Formula & Space group & Theory & Result \\
\hline
AlZnCa$_2$ & P4/mmm & r²SCAN & imaginary part of the interband dielectric function at 3 eV 7.7; imaginary part of the interband dielectric function at 5 eV 4.4 \\
SnZrTe & I4/mmm & r²SCAN & imaginary part of the interband dielectric function at 0.5 eV 26; imaginary part of the interband dielectric function at 0.75 eV 9.1; imaginary part of the interband dielectric function at 1 eV 12; imaginary part of the interband dielectric function at 1.25 eV 12; imaginary part of the interband dielectric function at 1.5 eV 22; imaginary part of the interband dielectric function at 2 eV 20 \\
Sn$_4$ZnSb$_5$ & R3m & r2SCAN+rVV10 & imaginary part of the interband dielectric function at 0.5 eV 25; imaginary part of the interband dielectric function at 0.75 eV 20; imaginary part of the interband dielectric function at 1 eV 24; imaginary part of the interband dielectric function at 1.25 eV 11; imaginary part of the interband dielectric function at 1.5 eV 11; imaginary part of the interband dielectric function at 2 eV 8.3 \\
erbium trialuminide (ErAl$_3$) & R$\bar{3}$m & r²SCAN & imaginary part of the interband dielectric function at 3 eV 22; imaginary part of the interband dielectric function at 5 eV 7.5 \\